Computed values

Within HSE06 hybrid DFT, tetragonal LaNiAs (I41md) is found to have a min. optical phonon freq. at Γ (imag. as negative) of 72.41 1/cm.